First-principles data

crystal & space group & functional & result \\
\hline
SnPt$_6$Mn & No. 123 & r2SCAN meta-GGA & elastic constant C$_{11}$ 294 GPa; elastic constant C$_{12}$ 187 GPa; elastic constant C$_{13}$ 186 GPa; elastic constant C$_{33}$ 284 GPa; elastic constant C$_{44}$ 84.5 GPa; elastic constant C$_{66}$ 90.6 GPa \\
Ir$_7$Rh$_2$ & No. 162 & r2SCAN meta-GGA & elastic constant C$_{11}$ 684 GPa; elastic constant C$_{12}$ 209 GPa; elastic constant C$_{13}$ 184 GPa; elastic constant C$_{33}$ 703 GPa; elastic constant C$_{44}$ 203 GPa; elastic constant C$_{15}$ 39.9 GPa \\
C6H8CuIN2 & P21/c & r2SCAN+rVV10 & elastic constant C$_{46}$ 1.9 GPa \\
Bi$_2$Gd$_3$O$_8$ & No. 8 & r2SCAN meta-GGA & elastic constant C$_{44}$ 19.7 GPa; elastic constant C$_{55}$ 57.3 GPa; elastic constant C$_{66}$ 22.9 GPa; elastic constant C$_{15}$ 4.3 GPa; elastic constant C$_{25}$ 1.5 GPa; elastic constant C$_{35}$ -8.0 GPa \\
Cu$_2$CoSc$_8$ & No. 12 & r2SCAN meta-GGA & elastic constant C$_{44}$ 47.2 GPa; elastic constant C$_{55}$ 24.3 GPa; elastic constant C$_{66}$ 49.7 GPa; elastic constant C$_{15}$ -2.3 GPa; elastic constant C$_{25}$ -0.5 GPa; elastic constant C$_{35}$ -3.5 GPa \\
BaSnB$_2$O$_6$ & No. 148 & r2SCAN meta-GGA & elastic constant C$_{11}$ 237 GPa; elastic constant C$_{12}$ 81.0 GPa; elastic constant C$_{13}$ 80.0 GPa; elastic constant C$_{33}$ 103 GPa; elastic constant C$_{44}$ 32.4 GPa; elastic constant C$_{14}$ 14.9 GPa \\
MgSb$_2$S$_4$ & No. 12 & r2SCAN+rVV10 & elastic constant C$_{46}$ 1.0 GPa \\
Zn$_2$Ag$_2$Mg$_7$ & No. 44 & r2SCAN meta-GGA & elastic constant C$_{11}$ 75.9 GPa; elastic constant C$_{12}$ 40.2 GPa; elastic constant C$_{13}$ 27.1 GPa; elastic constant C$_{22}$ 71.3 GPa; elastic constant C$_{23}$ 48.9 GPa; elastic constant C$_{33}$ 89.9 GPa \\
Cu2HfTe2Se & C2/m & r2SCAN meta-GGA & elastic constant C$_{11}$ 98.7 GPa; elastic constant C$_{12}$ 28.8 GPa; elastic constant C$_{13}$ 27.5 GPa; elastic constant C$_{22}$ 107 GPa; elastic constant C$_{23}$ 30.7 GPa; elastic constant C$_{33}$ 71.2 GPa \\
C12H20N10O6Zn & P-1 & r2SCAN+rVV10 & elastic constant C$_{45}$ -4.2 GPa; elastic constant C$_{46}$ -1.3 GPa; elastic constant C$_{56}$ 1.4 GPa \\
C6H3N2SBr & P-1 & r2SCAN+rVV10 & elastic constant C$_{45}$ 1.9 GPa; elastic constant C$_{46}$ -1.7 GPa; elastic constant C$_{56}$ -1.2 GPa \\
CoZn4 & I4/m & r2SCAN meta-GGA & elastic constant C$_{16}$ 0.3 GPa \\
TaNiTe5 & Cmcm & r2SCAN+rVV10 & elastic constant C$_{44}$ 4.2 GPa; elastic constant C$_{55}$ 40.6 GPa; elastic constant C$_{66}$ 11.6 GPa \\
FeCaB$_4$ & No. 65 & r2SCAN meta-GGA & elastic constant C$_{11}$ 426 GPa; elastic constant C$_{12}$ 64.0 GPa; elastic constant C$_{13}$ 71.0 GPa; elastic constant C$_{22}$ 464 GPa; elastic constant C$_{23}$ 64.2 GPa; elastic constant C$_{33}$ 347 GPa \\
Al$_3$Zn$_2$La$_2$ & No. 12 & r2SCAN meta-GGA & elastic constant C$_{11}$ 136 GPa; elastic constant C$_{12}$ 39.8 GPa; elastic constant C$_{13}$ 24.7 GPa; elastic constant C$_{22}$ 126 GPa; elastic constant C$_{23}$ 25.9 GPa; elastic constant C$_{33}$ 123 GPa \\
IrPtSrO$_6$ & No. 149 & r2SCAN meta-GGA & elastic constant C$_{11}$ 205 GPa; elastic constant C$_{12}$ 116 GPa; elastic constant C$_{13}$ 69.8 GPa; elastic constant C$_{33}$ 104 GPa; elastic constant C$_{44}$ 42.2 GPa; elastic constant C$_{15}$ -11.7 GPa \\
AgLa$_2$C & No. 63 & r2SCAN meta-GGA & elastic constant C$_{44}$ 19.0 GPa; elastic constant C$_{55}$ 24.4 GPa; elastic constant C$_{66}$ 17.1 GPa \\
ZnSc$_2$Se & No. 63 & r2SCAN meta-GGA & elastic constant C$_{44}$ 47.5 GPa; elastic constant C$_{55}$ 86.5 GPa; elastic constant C$_{66}$ 48.9 GPa \\
BaZn2AlGe & Imm2 & r2SCAN meta-GGA & elastic constant C$_{44}$ 50.7 GPa; elastic constant C$_{55}$ 57.8 GPa; elastic constant C$_{66}$ 37.5 GPa \\
TaYSr$_2$O$_6$ & No. 12 & r2SCAN meta-GGA & elastic constant C$_{11}$ 267 GPa; elastic constant C$_{12}$ 72.1 GPa; elastic constant C$_{13}$ 108 GPa; elastic constant C$_{22}$ 254 GPa; elastic constant C$_{23}$ 109 GPa; elastic constant C$_{33}$ 260 GPa \\
Mg14ZnCrO16 & Pmmm & r2SCAN+U & elastic constant C$_{44}$ 142 GPa; elastic constant C$_{55}$ 138 GPa; elastic constant C$_{66}$ 150 GPa \\
PdIn2 & Fm-3m & r2SCAN meta-GGA & elastic constant C$_{11}$ 124 GPa; elastic constant C$_{12}$ 73.0 GPa; elastic constant C$_{44}$ 29.2 GPa \\
Al$_2$CuIrNi$_2$Ti$_2$ & No. 115 & r2SCAN meta-GGA & elastic constant C$_{11}$ 300 GPa; elastic constant C$_{12}$ 76.8 GPa; elastic constant C$_{13}$ 178 GPa; elastic constant C$_{33}$ 201 GPa; elastic constant C$_{44}$ 107 GPa; elastic constant C$_{66}$ 21.2 GPa \\
ScAuSrS$_3$ & No. 11 & r2SCAN meta-GGA & elastic constant C$_{44}$ 20.9 GPa; elastic constant C$_{55}$ 16.2 GPa; elastic constant C$_{66}$ 52.6 GPa; elastic constant C$_{15}$ -10.1 GPa; elastic constant C$_{25}$ 2.3 GPa; elastic constant C$_{35}$ -6.3 GPa \\